First-principles data

* alpha-HfW2O8: r2SCAN shifted to the HSE06 gap threshold energy for direct absorption of 10 per micrometer 5.55 eV, absorption coefficient at 589 nm from direct transitions 0.00 per μm, ideal solar cell efficiency for a 0.5 μm thick absorber with direct absorption only 0.0 %
* cubic Cr3B7O13Cl boracite: r2SCAN+U shifted to the HSE06 gap threshold energy for direct absorption of 10 per micrometer 6.41 eV, absorption coefficient at 589 nm from direct transitions 0.00 per μm, ideal solar cell efficiency for a 0.5 μm thick absorber with direct absorption only 0.0 %
* Pb2NdAl3O8 (Pn-3m): r2SCAN shifted to the HSE06 gap threshold energy for direct absorption of 10 per micrometer 5.01 eV, absorption coefficient at 589 nm from direct transitions 0.00 per μm, ideal solar cell efficiency for a 0.5 μm thick absorber with direct absorption only 0.0 %
* Rb4SrCd3F12 (Im-3m): r2SCAN shifted to the HSE06 gap threshold energy for direct absorption of 10 per micrometer 7.49 eV, absorption coefficient at 589 nm from direct transitions 0.00 per μm, ideal solar cell efficiency for a 0.5 μm thick absorber with direct absorption only 0.0 %
* cubic cesium magnesium tin bromide (Cs2MgSnBr6) (Fm-3m): r2SCAN+rVV10 shifted to the HSE06 gap threshold energy for direct absorption of 10 per micrometer 3.57 eV, absorption coefficient at 589 nm from direct transitions 0.00 per μm, ideal solar cell efficiency for a 0.5 μm thick absorber with direct absorption only 1.2 %
* cubic rubidium chromium hydride (Rb3CrH6) (Fm-3m): r2SCAN shifted to the HSE06 gap threshold energy for direct absorption of 10 per micrometer 6.00 eV, absorption coefficient at 589 nm from direct transitions 0.00 per μm, ideal solar cell efficiency for a 0.5 μm thick absorber with direct absorption only 0.0 %
* cubic lanthanum yttrium gallium oxide (La3Y2Ga3O12) (Ia-3d): r2SCAN shifted to the HSE06 gap threshold energy for direct absorption of 10 per micrometer 6.69 eV, absorption coefficient at 589 nm from direct transitions 0.00 per μm, ideal solar cell efficiency for a 0.5 μm thick absorber with direct absorption only 0.0 %
* KNa2HfCl8 (P2/m): r2SCAN+rVV10 shifted to the HSE06 gap threshold energy for direct absorption of 10 per micrometer 1.71 eV, ideal solar cell efficiency for a 0.5 μm thick absorber with direct absorption only 28.2 %
* cubic Ba1 Ca1 Hf1 O6 Zr1 (F-43m): r2SCAN shifted to the HSE06 gap threshold energy for direct absorption of 10 per micrometer 5.92 eV, absorption coefficient at 589 nm from direct transitions 0.00 per μm, ideal solar cell efficiency for a 0.5 μm thick absorber with direct absorption only 0.0 %
* Cs2LiCmI6 (Fm-3m): r2SCAN+rVV10 shifted to the HSE06 gap threshold energy for direct absorption of 10 per micrometer 4.87 eV, absorption coefficient at 589 nm from direct transitions 0.00 per μm, ideal solar cell efficiency for a 0.5 μm thick absorber with direct absorption only 0.0 %
* double perovskite Ba2YBiO6: r2SCAN shifted to the HSE06 gap threshold energy for direct absorption of 10 per micrometer 4.66 eV, absorption coefficient at 589 nm from direct transitions 0.00 per μm, ideal solar cell efficiency for a 0.5 μm thick absorber with direct absorption only 0.0 %
* cubic francium silver scandium fluoride (Fr2AgScF6) (Fm-3m): r2SCAN shifted to the HSE06 gap threshold energy for direct absorption of 10 per micrometer 7.80 eV, absorption coefficient at 589 nm from direct transitions 0.00 per μm, ideal solar cell efficiency for a 0.5 μm thick absorber with direct absorption only 0.0 %
* cubic cesium thallium bismuth fluoride (Cs2TlBiF6) (Fm-3m): r2SCAN shifted to the HSE06 gap with spin–orbit coupling threshold energy for direct absorption of 10 per micrometer 4.27 eV, absorption coefficient at 589 nm from direct transitions 0.00 per μm, ideal solar cell efficiency for a 0.5 μm thick absorber with direct absorption only 6.4 %
* double perovskite Sr2AlTaO6 (Fm-3m): r2SCAN shifted to the HSE06 gap threshold energy for direct absorption of 10 per micrometer 5.94 eV, absorption coefficient at 589 nm from direct transitions 0.00 per μm, ideal solar cell efficiency for a 0.5 μm thick absorber with direct absorption only 0.0 %
* cubic sodium lithium chromium hydride (Na2LiCrH6) (Fm-3m): r2SCAN shifted to the HSE06 gap threshold energy for direct absorption of 10 per micrometer 5.77 eV, absorption coefficient at 589 nm from direct transitions 0.00 per μm, ideal solar cell efficiency for a 0.5 μm thick absorber with direct absorption only 0.0 %
* cubic Gd3 O12 Sb5 (I-43m): r2SCAN shifted to the HSE06 gap threshold energy for direct absorption of 10 per micrometer 4.28 eV, absorption coefficient at 589 nm from direct transitions 0.00 per μm, ideal solar cell efficiency for a 0.5 μm thick absorber with direct absorption only 0.0 %